DFT results

At the r²SCAN level, rhombohedral InGaZnO4 (R3m) with Ta substituting for 25% of the Zn (3.1×10²¹ dopants per cm³) (crystal with Ga and Zn in separate layers, periodic array of neutral dopants, at the undoped r2SCAN lattice, lowest competing form, site symmetry m) (remark: not checked against measurements) shows an energy relative to the preferred form with site symmetry m of 0.03 eV, a mean nearest-neighbor distance of Ta of 2.035 Å, a shortest nearest-neighbor distance of Ta of 1.957 Å, a longest nearest-neighbor distance of Ta of 2.225 Å, a displacement of Ta from the lattice site of 0.13 Å and a magnetic moment per dopant of 1.5 μB.
At the r²SCAN level, F-substituted GaN (P63mc, N-site dopant fraction 6.25%, dopant concentration 2.7×10²¹ cm⁻³) (periodic array of neutral dopants, at the undoped r2SCAN lattice, third-lowest competing form, site symmetry 3m) (remark: not checked against measurements) shows an energy relative to the preferred form with site symmetry m of 0.50 eV, a mean nearest-neighbor distance of F of 2.155 Å, a shortest nearest-neighbor distance of F of 1.836 Å, a longest nearest-neighbor distance of F of 2.261 Å and a displacement of F from the lattice site of 0.65 Å.
At the r²SCAN level, tetragonal SnO2 (P42/mnm) doped with 5.7×10²⁰ cm⁻³ Se (1.04% of the O sites) (periodic array of neutral dopants, at the undoped r2SCAN lattice, a competing form, site symmetry mm2) (remark: not checked against measurements) shows an energy relative to the preferred form with site symmetry m of 0.18 eV, a mean nearest-neighbor distance of Se of 2.373 Å, a shortest nearest-neighbor distance of Se of 2.344 Å, a longest nearest-neighbor distance of Se of 2.387 Å and a displacement of Se from the lattice site of 0.09 Å.